We ran DFT-PBEsol on a single Cu adatom on Cu(100) with 25% of the surface-layer atoms replaced by Cr (remark: not checked against measurements; the added element's arrangement is assumed) and found that its lowest hopping diffusion barrier is 0.624 eV and its activation energy for adatom exchange with a surface atom is 0.861 eV.
When a single Ru adatom on two layers of pseudomorphic Mo on W(110) is calculated with r²SCAN+rVV10 (remark: not checked against measurements; the added element's arrangement is assumed), the lowest hopping diffusion barrier is 0.735 eV.
When a single Mo adatom on Ru(0001) with Ir in a quarter of its top layer is calculated with r²SCAN+rVV10 (remark: not checked against measurements; the added element's arrangement is assumed), the lowest hopping diffusion barrier is 0.669 eV.